Calculated properties

[CHGNet 0.3.0 (machine-learned potential)] HfTiSi2 [Pmc21], -2.4% uniaxial strain along [100]: volume = 16.1 Å³/atom